DFT results

* SnSSe, ultrathin sheet: revPBE (remark: without LO-TO splitting) highest-frequency Γ mode without LO–TO splitting 306 cm⁻¹
* CoSi2 (cobalt disilicide) in Cmce, No. 64: DFT-PBEsol average DOS within approximately ±0.4 eV of the Fermi level 0.296 states/eV per atom
* Al2B2N3P in Pmm2, No. 25: DFT-r2SCAN (remark: doubtful: it includes the strain energy of another functional's geometry) E_f -0.3 eV atom⁻¹
* 4H-carborundum in P63mc, No. 186: DFT (LDA) hole effective mass (harmonic mean over directions) 0.660 mₑ [observed: hole mass = 1 m_e (4H, 300 K)]